Calculated properties

polar orthorhombic (Pca21) Hf0.5Zr0.5O2, (011)-oriented film at -1% biaxial strain, single Hf16Zr16O64 special quasirandom structure, lowest unconstrained polarization-switching path found for 32 formula units | r2SCAN (remark: not checked against measurements) | ferroelectric switching barrier 35.0 meV per formula unit
Ca-Hf co-doped wurtzite Al0.67Sc0.33N with 4.17% Ca and 4.17% Hf on the cation sites, zero stress, single Al28Sc16Hf2Ca2N48 SQS, lowest-energy unconstrained switching path found, 48 f.u. reversed | HSE06 on r2SCAN+rVV10 geometries (remark: not checked against measurements) | ferroelectric switching barrier 55.3 meV per formula unit
polar orthorhombic (Pca21) ZrO2 with N on 1.56% of the anion sites and H on 1.56% of the anion sites, stress-free, Zr32O62NH cell, lowest unconstrained path found for polarization reversal in 32 formula units | HSE06 on r2SCAN+rVV10 geometries (remark: not checked against measurements; its saddle is one of uniform reversal) | ferroelectric switching barrier 37.2 meV per formula unit
Ba/Nb co-substituted Pca2₁ HfO2 (Ba on 3.12% of cation sites, Nb on 6.25% of cation sites), stress-free, one SQS (Hf29Nb2BaO64), homogeneous switching, polar layers become spacers and spacers become polar | HSE06 on r2SCAN+rVV10 geometries (remark: not checked against measurements; may be too low, as this method's own top may lie elsewhere; another path to the same state is lower) | ferroelectric switching barrier 29.7 meV per formula unit
polar orthorhombic (Pca21) ZrO2, (011) film, +2% biaxial strain, homogeneous switching via the tetragonal phase | LDA (remark: not checked against measurements) | ferroelectric switching barrier 47.3 meV per formula unit | Psp (half the switching charge along c) 51.9 μC/cm2
polar orthorhombic (Pca21) Hf0.5Zr0.5O2 with Sr on 3.12% of the cation sites and W on 3.12% of the cation sites, stress-free, one quasi-random Hf15Zr15SrWO64 cell, uniform polarization reversal with the polar and spacer layers swapping roles | PBEsol (remark: not checked against measurements) | ferroelectric switching barrier 46.7 meV per formula unit | ΔE(reversed − initial), same dopant site occupancy 0.5 meV per formula unit | Psp (half the switching charge along c) 53.0 μC/cm2
Ba/Ta co-substituted Pca2₁ Hf0.5Zr0.5O2 (Ba on 3.12% of cation sites, Ta on 6.25% of cation sites), stress-free, single Zr15Hf14Ta2BaO64 special quasirandom structure, collective polarization reversal through the nonpolar tetragonal intermediate | r2SCAN+rVV10 (remark: not checked against measurements) | ferroelectric switching barrier 53.3 meV per formula unit | ΔE(reversed − initial), same dopant site occupancy -8.3 meV per formula unit | Psp (half the switching charge along c) 54.0 μC/cm2
Sr/W co-substituted Pca2₁ HfO2 (Sr on 3.12% of cation sites, W on 3.12% of cation sites), stress-free, one SQS (Hf30SrWO64), homogeneous switching, polar layers become spacers and spacers become polar | r2SCAN+rVV10 (remark: not checked against measurements; another path to the same state is lower) | ferroelectric switching barrier 70.3 meV per formula unit
Sc,H-codoped polar orthorhombic Hf0.5Zr0.5O2 (Pca2₁) with Sc on 3.12% of cation sites and H on 1.56% of anion sites, stress-free, single Zr16Hf15ScO63H special quasirandom structure, collective polarization reversal through the nonpolar tetragonal intermediate | r2SCAN (remark: not checked against measurements) | ferroelectric switching barrier 59.2 meV per formula unit | ΔE(reversed − initial), same dopant site occupancy 4.0 meV per formula unit | Psp (half the switching charge along c) 50.8 μC/cm2
wurtzite BeO with Zn on 4.17% of the cation sites, stress-free, one quasi-random Be46Zn2O48 cell, lowest unconstrained path found for polarization reversal in 48 formula units | r2SCAN+rVV10 (remark: not checked against measurements) | ferroelectric switching barrier 56.9 meV per formula unit
polar orthorhombic ZrO2 (space group 29) with cation-site Zn at 3.12% and compensating O vacancies on 1.56% of the O sublattice, (001) film with εxx = εyy = +2% in the film plane, one Zr31ZnO63 SQS supercell, homogeneous reversal via space group Pbcm, O atoms traversing the cation planes | r2SCAN+rVV10 (remark: not checked against measurements) | ferroelectric switching barrier 133.8 meV per formula unit | ΔE(reversed − initial), same dopant site occupancy 0.0 meV per formula unit | Psp (half the switching charge along c) 69.5 μC/cm2
Y,H-codoped polar orthorhombic HfO2 (Pca2₁) with Y on 3.12% of cation sites and H on 1.56% of anion sites, zero stress, single Hf31YO63H SQS, lowest-energy unconstrained switching path found, 32 f.u. reversed | r2SCAN+rVV10 (remark: not checked against measurements) | ferroelectric switching barrier 61.5 meV per formula unit
wurtzite GaN containing 8.33 at.% iron relative to total cations, zero stress, single Ga44Fe4N48 SQS, lowest-energy unconstrained switching path found, 48 f.u. reversed | r2SCAN+rVV10 (remark: not checked against measurements) | ferroelectric switching barrier 120.1 meV per formula unit
polar orthorhombic (Pca21) Hf0.5Zr0.5O2 with Ce on 12.5% of the cation sites, (001) epitaxial film, biaxial strain of +2%, alloy modelled by one Hf14Zr14Ce4O64 SQS, spatially uniform switching where the spacer layers turn polar and the polar layers turn into spacers | r2SCAN+rVV10 (remark: not checked against measurements; the path passes a structure below both polar states) | ferroelectric switching barrier 15.3 meV per formula unit
wurtzite ZnO with Ca on 25% of the cation sites, (0001) film at +2% biaxial strain, one quasi-random Zn36Ca12O48 cell, lowest unconstrained path found for polarization reversal in 48 formula units | HSE06 on r2SCAN+rVV10 geometries (remark: not checked against measurements) | ferroelectric switching barrier 34.8 meV per formula unit
polar orthorhombic HfO2 (space group 29) with cation-site Nd at 6.25% and compensating O vacancies on 1.56% of the O sublattice, (111)-oriented film at +2% biaxial strain, single Hf30Nd2O63 special quasirandom structure, lowest unconstrained polarization-switching path found for 32 formula units | PBEsol (remark: not checked against measurements) | ferroelectric switching barrier 37.7 meV per formula unit
ferroelectric orthorhombic (Pca2_1) Hf0.5Zr0.5O2 with 3.12% uncompensated oxygen vacancies (per O site), (001) film with εxx = εyy = -2% in the film plane, one Hf16Zr16O62 SQS supercell, homogeneous reversal via space group Pbcm, O atoms traversing the cation planes | r2SCAN (remark: not checked against measurements) | ferroelectric switching barrier 131.2 meV per formula unit | ΔE(reversed − initial), same dopant site occupancy 1.4 meV per formula unit | Psp (half the switching charge along c) 65.9 μC/cm2
wurtzite AlN with O on 6.25% of the anion sites and compensating vacancies on 2.08% of the cation sites, (0001) film at +1% biaxial strain, Al47N45O3 cell, lowest unconstrained path found for polarization reversal in 48 formula units | HSE06 on r2SCAN+rVV10 geometries (remark: not checked against measurements) | ferroelectric switching barrier 77.0 meV per formula unit
Mg-Hf co-doped wurtzite GaN with 8.33% Mg and 8.33% Hf on the cation sites, (0001) film with εxx = εyy = -2% in the film plane, one Ga40Mg4Hf4N48 SQS supercell, all dipoles reversed together via the layered hexagonal structure | LDA (remark: not checked against measurements) | ferroelectric switching barrier 551.4 meV per formula unit | ΔE(reversed − initial), same dopant site occupancy 4.0 meV per formula unit | Psp (half the switching charge along c) 138.3 μC/cm2
polar orthorhombic (Pca21) ZrO2 with Y on 3.12% of the cation sites, Gd on 3.12% of the cation sites and compensating vacancies on 1.56% of the O sites, stress-free, one quasi-random Zr30YGdO63 cell, uniform polarization reversal through the tetragonal structure | r2SCAN+rVV10 (remark: not checked against measurements) | ferroelectric switching barrier 32.8 meV per formula unit | ΔE(reversed − initial), same dopant site occupancy 17.2 meV per formula unit | Psp (half the switching charge along c) 47.8 μC/cm2
wurtzite AlN with Mg on 8.33% of the cation sites and Sn on 8.33% of the cation sites, stress-free, one quasi-random Al40Mg4Sn4N48 cell, lowest unconstrained path found for polarization reversal in 48 formula units | r2SCAN+rVV10 (remark: not checked against measurements) | ferroelectric switching barrier 86.6 meV per formula unit
Sr-Hf co-doped wurtzite AlN with 4.17% Sr and 4.17% Hf on the cation sites, stress-free, single Al44Sr2Hf2N48 special quasirandom structure, collective polarization reversal through the hexagonal-BN-like intermediate | HSE06 on r2SCAN+rVV10 geometries (remark: not checked against measurements) | ferroelectric switching barrier 235.0 meV per formula unit
Mg-Ti co-doped wurtzite AlN with 16.7% Mg and 16.7% Ti on the cation sites, (0001)-oriented film at -2% biaxial strain, single Al32Mg8Ti8N48 special quasirandom structure, lowest unconstrained polarization-switching path found for 48 formula units | r2SCAN (remark: not checked against measurements) | ferroelectric switching barrier 76.4 meV per formula unit
polar orthorhombic Hf0.75Zr0.25O2 (space group 29) with cation-site Al at 6.25% and compensating O vacancies on 1.56% of the O sublattice, stress-free, one SQS (Hf23Zr7Al2O63), homogeneous switching, polar layers become spacers and spacers become polar | r2SCAN (remark: not checked against measurements) | ferroelectric switching barrier 44.9 meV per formula unit | ΔE(reversed − initial), same dopant site occupancy 21.5 meV per formula unit | Psp (half the switching charge along c) 40.2 μC/cm2